compound; symmetry; system; functional; remark; result
clean amorphous Al2O3; -; "C atom (bonded to 3 H and In; one of 2 alike) of intact adsorbed InMe3, adsorbed at a surface density of 0.90 × 10¹⁴ per cm²"; r2SCAN+rVV10; "one small patch, and a learned potential made the glass; partly dissociated, with a bond stretched by over 18%; at best metastable, as a reacted form is lower"; "bond length C-H 1.09 Å; bond length C-In 2.13 Å; height above the adsorbate-free surface's top heavy atom 1.8 Å"
bare Pt(111); -; "reaction F* + SiF3* → SiF4 (ligand's removal by a reducing agent's fragment; following SiF4 → SiF3* + F*; the grafted Si is bonded to one Pt of the surface), 1.07 nm² cell"; transition-state theory on RPBE//r2SCAN+rVV10; "not checked against measurements; its electronic state is in doubt"; "log10 of the rate constant of crossing the barrier in s⁻¹ (100 °C) 9.8; log10 of the rate constant of crossing the barrier in s⁻¹ (200 °C) 10.3; log10 of the rate constant of crossing the barrier in s⁻¹ (300 °C) 10.6; log10 of the rate constant of crossing the barrier in s⁻¹ (400 °C) 10.8"
amorphous InGaZnO_x (In/Ga/Zn molar ratio 1/1/2); -; O atom (bonded to 2 In, 1 Ga and 1 Zn at 1.86 to 2.44 Å), defect-free quenched configuration #7; HSE06 on r2SCAN geometries; "such values missed their lab check; a learned potential made the glass; the sign means little, as η is near 1"; quadrupole coupling C_Q of ¹⁷O 2.78 MHz
amorphous GaZnO_x (Ga/Zn = 1/1); -; O atom (bonded to 2 Ga and 1 Zn at 1.84 to 2.11 Å), defect-free quenched configuration #4; r2SCAN; "such values missed their lab check; a learned potential made the glass; the sign means little, as η is near 1"; "quadrupole coupling C_Q of ¹⁷O -4.25 MHz; field-gradient asymmetry η 0.95"
I adatom on the Ru(0001) surface with an initial C2H5 areal density of 5.9 nm⁻²; -; simulation cell of 1.02 nm² in the surface plane; rev-vdW-DF2; this method missed its lab check on clean surfaces; "adsorption energy (negative if bound) -2.92 eV; change in adsorption energy from the clean surface (positive if weaker) 0.79 eV"
single Mo adatom at an A step (with a square microfacet) of Os(0001); -; -; transition-state theory on RPBE with r2SCAN+rVV10's prefactor; the same calculation in r2SCAN+rVV10 missed its lab check on barriers; "rate per path of hopping along the step's foot (25 °C) 3.3e-11 s⁻¹; rate per path of hopping along the step's foot (100 °C) 1.5e-06 s⁻¹; rate per path of hopping along the step's foot (250 °C) 0.32 s⁻¹; rate per path of hopping along the step's foot (400 °C) 290 s⁻¹"
zinc-blende carborundum; -; diffusion of interstitial Ta, path: the lowest for long-range travel, charge +4; r2SCAN; not checked against measurements; "lowest principal value of the saddle's elastic dipole less the ground state's orientation average (positive if it expands the crystal) -4.2 eV; middle principal value of the saddle's elastic dipole less the ground state's orientation average (positive if it expands the crystal) 3.6 eV; highest principal value of the saddle's elastic dipole less the ground state's orientation average (positive if it expands the crystal) 7.8 eV"
aqueous cleavage of the Si-O bond of Si(CH=CH2)(CH3)2-OSiH3 (a cluster model of a silylated oxide or low-k film) by HF; -; 3 additional explicit water molecules, 1 M etchant, associative mechanism; PBE0-D3(BJ)/SMD//B3LYP-D4; this method missed its lab check; "Gibbs energy barrier at 25 °C (largest rise from the reactants or any minimum reached first) 103.8 kJ/mol; log10 of the Eyring rate per bond in s⁻¹ (25 °C, 1 mol/L of etchant) -5.4"
A-type lanthanum(III) oxide; -; Y_La-O_i associate, charge -2, at a 4-fold site of O, C1 symmetry, local vibrational mode: the only one, mostly of atoms other than the defect's O; RPBE at r2SCAN's lattice; "its lab check passed, but had no case like this; the structure may be metastable in r2SCAN"; harmonic wavenumber 578 cm-1
IrSi; Pnma; interstitial Sn; optB86b-vdW on r2SCAN geometries; "not checked against measurements; it pushes an atom of Si off its site"; solution energy (against bulk Sn) 2.76 eV
wurtzite AlN; P63mc; Ga on Al's site next to Li on Al's site, charge +1, spin 3/2, about Cs symmetry, nucleus: Ga with 4 N at 1.92 to 1.96 Å, part of the defect, 3.8 Å from the atom with the most spin; HSE06; the isotropic part lacks core polarization; "isotropic ⁶⁹Ga hyperfine coupling a -32.3 MHz; axial ⁶⁹Ga hyperfine coupling b (A∥ = a + 2b) 1.54 MHz"
otherwise adsorbate-free Ge(001)-(2×1); -; "reaction PHC(CH3)3* → PC(CH3)3* + H* (decomposition of an adsorbed fragment; the group's H moves to a surface Ge atom that is bonded to its site, and its P atom bonds to a surface Ge atom that is bonded to its site) at neighbouring atoms of two dimers in one row (Ge-PHC(CH3)3 and Ge-H), 2.56 nm² slab cell"; rev-vdW-DF2//r2SCAN+rVV10; r2SCAN+rVV10 missed its lab check on barriers; "activation barrier 0.83 eV; reverse barrier 0.66 eV"
wurtzite gallium(III) nitride; -; Cd_Ga-Sc_Ga associate, charge 0, spin 1/2, about Cs symmetry, nucleus: Ga with 4 N at 1.93 to 1.95 Å, 1.95 Å from the atom with the most spin, mean of 2 alike; PBEsol on HSE06 geometries; -; "quadrupole coupling eQVzz/h of ⁶⁹Ga 10.3 MHz; net spin on the atom (in its Voronoi cell) -0.001 electrons"
As on Al's site near the interface of Al2O3 on cation-terminated In0.5Ga0.5As(001); -; 1.5 Å into the amorphous Al2O3 from interface 1, the upper cation-terminated (001) face of In0.5Ga0.5As against Al2O3, at a site bonded to 4 O; HSE06; "one site in one model; one charge is only metastable; includes a wider rearrangement of the stack; not converged with the cell's size; this method missed its lab check; includes rebonding"; mass-weighted displacement ΔQ between the charge states (0/-2) 9.3 amu^½ Å
low quartz (silicon dioxide); -; Ga_Si-Na_i associate, charge +1, spin 1/2, about C1 symmetry, nucleus: Na with 6 O at 2.18 to 2.58 Å, part of the defect, 3.47 Å from the atom with the most spin; HSE06; HSE06, which gave the structure, may spread the hole too far; "quadrupole coupling eQVzz/h of ²³Na -5.52 MHz; field-gradient asymmetry η 0.55; net spin on the atom (in its Voronoi cell) 0.000 electrons"
the reaction CH3CH2I* → C2H5* + I* on Rh(111) precovered with 2.5 Me-amd per nm²; -; 1.57 nm² cell, Me-amd: N,N'-dimethylacetamidinate; harmonic transition-state theory on RPBE//rev-vdW-DF2; -; log10 of the backward rate constant in s⁻¹ (300 °C, per site at unit coverages) -5.3
gaseous MoF3Cl2; -; name: dichlorotrifluoromolybdenum; G0W0@ωB97X-D3(BJ)//ωB97X-D3(BJ); not checked against measurements; "binding energy of occupied level 19 (counted from the highest, with levels of like energy grouped) 25.2 eV; binding energy of occupied level 20 (counted from the highest, with levels of like energy grouped) 26.0 eV; binding energy of occupied level 21 (counted from the highest, with levels of like energy grouped) 35.8 eV; binding energy of occupied level 22 (counted from the highest, with levels of like energy grouped) 37.3 eV"
individual Ni atom on the (100) surface of Al; -; -; r2SCAN+rVV10; "this method missed its lab check on barriers; the adatom is metastable, as it's lower once it enters or rearranges the surface"; hopping diffusion barrier in the easiest direction 0.385 eV
amorphous Ga2O3; -; "Ga atom (bonded to 5 O; 3.58 Å from the defect) at interstitial H (charge -1; as H on metal; nearest metals Ga at 1.5 Å, Ga at 2.6 Å, Ga at 3.4 Å, Ga at 3.4 Å and Ga at 3.5 Å)"; r2SCAN; "not checked against measurements; a learned potential made the glass; usually not the lowest form at this charge; without the cell's charged background, about 0.2 eV higher per unit of positive charge; with the core hole its sign may differ"; "initial-state Ga 1s binding-energy shift (relative to its element's mean in the defect-free film) -0.59 eV; initial-state Ga 1s binding-energy shift (relative to the same atom without the defect) 0.10 eV"
Sn6/MoS2 monolayer, freestanding, with 1 in 16 top S atoms vacant; -; most stable cluster geometry obtained, surface reaction not included; rev-vdW-DF2; "the same calculation in r2SCAN+rVV10 missed its lab check; each separated part has a vacancy of its own"; "binding energy per atom against isolated adatoms (positive if bound) -0.36 eV; energy to detach one atom as an isolated adatom -0.68 eV; energy to split into adsorbed clusters of 4 and 2 atoms 0.07 eV; energy to split into adsorbed clusters of 3 and 3 atoms 0.50 eV"
the gas-phase ion-pair formation e⁻ + Ru(CO)4(py) → Ru(CO)3(py)⁻ + CO⁺ + e⁻; -; py: pyridine; B2GP-PLYP-D3(BJ)//ωB97X-D3(BJ); not checked against measurements; thermochemical threshold energy at 0 K 14.23 eV
HfZrO4; Pc; Al on Hf's site next to Ti on Hf's site, polar orthorhombic phase, Hf and Zr in alternate (001) planes, charge 0, spin 1/2, about C1 symmetry, nucleus: Zr with 7 O at 2.01 to 2.28 Å, 2.25 Å from the atom with the most spin; PBEsol on HSE06 geometries; a lower, rearranged state exists; "quadrupole coupling eQVzz/h of ⁹¹Zr -33.4 MHz; net spin on the atom (in its Voronoi cell) -0.006 electrons"
gaseous P(NH2)(OtBu)2; -; name: aminobis(tert-butoxy)phosphine; B2GP-PLYP-D3(BJ)//ωB97X-D3(BJ); "not checked against measurements; the ion is at best metastable"; "adiabatic electron affinity (the anion is in loosely held pieces) -0.18 eV; anion vertical detachment energy (the anion is in loosely held pieces) 2.88 eV"
first intermediate on the reaction path for Ga–O cleavage by HF2⁻(aq) in Ga2O3 modeled as the GaCl2(H2O)-OGa(OH)2(H2O) cluster; -; "3 further explicit waters, etchant at 1 mol/L, a path on which the metal first binds the new group; at this point: with the bond whole and a new group other than water on the metal"; B3LYP-D4/C-PCM; -; "Ga-O distance (bond to the leaving group) 2.022 Å; Ga-F distance (new bond) 1.921 Å; angle between the new bond and the bond to the leaving group 90 degrees"
amorphous In-Ga oxide (In:Ga = 1:5); -; "O atom (bonded to 3 Ga; 3.92 Å from the defect) at interstitial H (charge +1; as a hydroxyl; nearest metals Ga at 2.4 Å, Ga at 2.5 Å, Ga at 2.6 Å, Ga at 2.8 Å and Ga at 3.1 Å)"; r2SCAN; "not checked against measurements; a learned potential made the glass; includes a lasting rearrangement of the glass; without the cell's charged background, about 0.2 eV higher per unit of positive charge; with the core hole its sign may differ"; "initial-state O 1s binding-energy shift (relative to its element's mean in the defect-free film) 0.03 eV; initial-state O 1s binding-energy shift (relative to the same atom without the defect) -0.02 eV"
Pt(111)-electrode/monoclinic HfO2(010)/Pt(111)-electrode structure; -; "Pt atom (bonded to 1 H at 1.58 Å and 9 Pt at 2.68 to 3.08 Å; bonded to the added H; in the electrode's outer plane) at H on O's site (1.7 Å into the monoclinic HfO2(010) from the electrode's outer plane) in a stack"; LAK ΔSCF on r2SCAN geometries; "atoms' shifts narrowly missed their lab check; one small model of the interface"; core-level Pt 4f binding-energy shift (relative to the same atom without the defect) 0.44 eV
H interstitial near SiO2 on both polar faces of GaN; -; 1.6 Å into the amorphous SiO2 from interface 1, the Ga face, (0001), of GaN against SiO2, bonded to 1 O at charge +1, bonded to 1 Ga at charge -1; HISS; "one site in one model; a metastable level in HSE06; the H stays a proton, with its electrons on the stack's own atoms; the same calculation in HSE06 missed its lab check"; "transition level above valence band of GaN (+1/0) 3.54 eV; transition level above valence band of GaN (0/-1) 2.25 eV"
clean TiN(100) slab; -; "I atom (in I3Si; bonded to Si, and to Ti of the surface; one of 2 alike) of reacted SiI4 (split into I3Si (on Ti) and I (on Ti)), adsorbed at a surface density of 0.86 × 10¹⁴ per cm²"; PBEsol ΔSCF on r2SCAN+rVV10 geometries; "its lab check passed, but had no case like this; other products may be lower"; core-level I 3d5/2 binding energy (from the Fermi level, calibrated to one measured line) 620.18 eV
wurtzite AlN co-doped with Ca (16.7% of cation sites) and Hf (16.7% of cation sites); -; (0001) layer under equibiaxial strain of 0%, one Al32Ca8Hf8N48 special quasi-random cell, domain-wall-free polarity inversion through the h-BN-like layered structure; PBEsol; not checked against measurements; "switching barrier 273.0 meV per formula unit; energy of the reversed state relative to the start, with the dopants left in place -14.4 meV per formula unit; spontaneous polarization (half the charge switched along c) 111.3 μC/cm²"
P21/c ZrO2 co-doped with 3.12% Al on the cation sublattice and 1.56% H on the anion sublattice; -; no applied stress, one SQS realization with cell contents Zr31AlO63H; LDA; not checked against measurements; energy relative to the polar Pca21 phase -33.3 meV per formula unit
amorphous InGaZnO_x (In/Ga/Zn molar ratio 3/1/1); -; "O atom (bonded to 2 In and 1 Ga; 3.68 Å from the defect) at an O vacancy with one H 3.6 Å away (charge -1; as H on metal; the missing O was bonded to 3 In; the metals nearest to the vacant site are Ga at 1.7 Å, In at 1.7 Å, In at 2.3 Å, In at 3.1 Å and In at 3.1 Å)"; LAK on r2SCAN geometries; "such values missed their lab check; a learned potential made the glass; it may ionize in a larger cell; metals trap two of the electrons, and in HSE06 such forms are almost never as stable as charge +1"; quadrupole coupling C_Q of ¹⁷O 4.57 MHz
lone strontium atom on a free-standing one-layer 1H-MoTe2 membrane with one missing Te atom in the top face; -; binding site reached from above the sheet; r2SCAN+rVV10; this method missed its lab check; height above the sheet's mid-plane 2.68 Å